Simulation summary

Task: estimate the r2SCAN-D4//ωB97X-D3(BJ) result for the ionizing collision of an electron with a free IrH2Cl2 molecule producing IrH2Cl + Cl⁺ + 2e (remark: not checked against measurements).
Answer: thermodynamic threshold (T = 0 K) 16.71 eV

Q: What does CCSD(T)//ωB97X-D3(BJ) give for the gas-phase dissociative electron attachment e⁻ + SiMe3(NMe2) → SiMe3⁻ + NMe2 (remark: not checked against measurements)?
A: The thermodynamic threshold (T = 0 K) is 3.21 eV.

Q: What does PBE0-D3(BJ)//ωB97X-D3(BJ) give for dissociative electron capture by gaseous GaH2(NH3) to form atomic hydrogen and GaH(NH3)⁻ (a loose cluster of fragments) (remark: not checked against measurements)?
A: The thermodynamic threshold (T = 0 K) is 1.96 eV.

Task: estimate the CCSD(T)//ωB97X-D3(BJ) result for the dissociative attachment process e + ZnClI → Cl⁻ + ZnI in the gas phase (remark: not checked against measurements).
Answer: thermodynamic threshold (T = 0 K) 0.87 eV

Q: What does r2SCAN-D4//ωB97X-D3(BJ) give for the gas-phase dissociative ionization e⁻ + TaF5(NMe3) → TaF5⁺ + NMe3 + 2 e⁻ (remark: not checked against measurements)?
A: The thermodynamic threshold (T = 0 K) is 14.70 eV.

Task: estimate the ωB97M-V//ωB97X-D3(BJ) result for the gas-phase dissociative ionization e⁻ + ZnMe(OPh) → ZnMe + OPh⁺ + 2 e⁻ (remark: not checked against measurements).
Answer: thermodynamic threshold (T = 0 K) 11.73 eV

Q: What does B2GP-PLYP-D3(BJ)//ωB97X-D3(BJ) give for the gas-phase dissociative ionization e⁻ + GaMe2(StBu) → GaMe2⁺ + StBu + 2 e⁻ (remark: not checked against measurements)?
A: The thermodynamic threshold (T = 0 K) is 9.52 eV.

Task: estimate the B2GP-PLYP-D3(BJ)//ωB97X-D3(BJ) result for the gas-phase dissociative electron attachment e⁻ + PMe2(NHMe) → PMe2 + NHMe⁻ (remark: not checked against measurements).
Answer: thermodynamic threshold (T = 0 K) 2.78 eV

Q: What does ωB97M-V//ωB97X-D3(BJ) give for the ionizing collision of an electron with a free SeF2 molecule producing SeF + F⁺ + 2e (remark: not checked against measurements)?
A: The thermodynamic threshold (T = 0 K) is 20.97 eV.

Q: What does CCSD(T)//ωB97X-D3(BJ) give for dissociative electron attachment to gas-phase SiH2(SH) forming SH⁻ and SiH2 (remark: not checked against measurements)?
A: The thermodynamic threshold (T = 0 K) is 0.55 eV.

Q: What does B2GP-PLYP-D3(BJ)//ωB97X-D3(BJ) give for the gas-phase ion-pair formation e⁻ + MnS → Mn⁺ + S⁻ + e⁻ (remark: not checked against measurements)?
A: The thermodynamic threshold (T = 0 K) is 8.02 eV.

Task: estimate the CCSD(T)//ωB97X-D3(BJ) result for the dissociative attachment process e + CH2BrI → I⁻ + CH2Br in the gas phase (remark: not checked against measurements).
Answer: thermodynamic threshold (T = 0 K) -0.84 eV

Task: estimate the ωB97M-V//ωB97X-D3(BJ) result for the gas-phase dissociative electron attachment e⁻ + Ru(OMe)2 → Ru(OMe)⁻ + OCH3 (remark: not checked against measurements; a ground state's spin is unsure).
Answer: thermodynamic threshold (T = 0 K) 2.48 eV

Task: estimate the CCSD(T)//ωB97X-D3(BJ) result for the gas-phase dissociative ionization e⁻ + MgH(OiPr) → MgH + OiPr⁺ (rearranged) + 2 e⁻ (remark: not checked against measurements).
Answer: thermodynamic threshold (T = 0 K) 10.02 eV

Task: estimate the PBE0-D3(BJ)//ωB97X-D3(BJ) result for the electron-impact fragmentation of W(CF3)Cl5 gas into the cation W(CF3)Cl4⁺ and the atomic anion Cl⁻ (remark: not checked against measurements).
Answer: thermodynamic threshold (T = 0 K) 7.09 eV

Q: What does PBE0-D3(BJ)//ωB97X-D3(BJ) give for the dissociative attachment process e + ReO2Cl3 → Cl⁻ + ReO2Cl2 in the gas phase (remark: not checked against measurements)?
A: The thermodynamic threshold (T = 0 K) is -1.55 eV.

Task: estimate the B2GP-PLYP-D3(BJ)//ωB97X-D3(BJ) result for the reaction InH3(AsH3)(g) + e⁻ → InH3⁻(g) + AsH3(g) (remark: not checked against measurements).
Answer: thermodynamic threshold (T = 0 K) -0.09 eV

Task: estimate the CCSD(T)//ωB97X-D3(BJ) result for dissociative electron capture by gaseous TiHF to give TiF⁻ and atomic hydrogen (remark: not checked against measurements).
Answer: thermodynamic threshold (T = 0 K) 1.81 eV

Task: estimate the ωB97M-V//ωB97X-D3(BJ) result for the reaction CHF2Br(g) + e⁻ → CHF2⁺(g) + Br(g) + 2e⁻.
Answer: thermodynamic threshold (T = 0 K) 11.51 eV

Task: estimate the PBE0-D3(BJ)//ωB97X-D3(BJ) result for dissociative electron capture by gaseous TaCl4(OCH2CF3) to give TaCl3(OCH2CF3)⁻ and atomic chlorine (remark: not checked against measurements).
Answer: thermodynamic threshold (T = 0 K) 2.16 eV

Q: What does CCSD(T)//ωB97X-D3(BJ) give for the gas-phase dissociative ionization e⁻ + Ru(CO)(CNMe) → Ru(CNMe) + CO⁺ + 2 e⁻ (CNMe: methyl isocyanide) (remark: not checked against measurements; some of this molecule's thresholds have a large triples correction; a ground state's spin is unsure)?
A: The thermodynamic threshold (T = 0 K) is 16.14 eV.

Q: What does PBE0-D3(BJ)//ωB97X-D3(BJ) give for the gas-phase dissociative ionization e⁻ + GeHEt3 → GeHEt2 + C2H5⁺ + 2 e⁻ (remark: not checked against measurements)?
A: The thermodynamic threshold (T = 0 K) is 11.27 eV.

Q: What does PBE0-D3(BJ)//ωB97X-D3(BJ) give for the polar dissociation of an isolated YCl2(NCO) molecule to YCl2⁺ and NCO⁻ by electron impact (remark: not checked against measurements)?
A: The thermodynamic threshold (T = 0 K) is 8.40 eV.

Q: What does CCSD(T)//ωB97X-D3(BJ) give for the gas-phase dissociative electron attachment e⁻ + SbH2Me → SbH2⁻ + CH3 (remark: not checked against measurements)?
A: The thermodynamic threshold (T = 0 K) is 1.02 eV.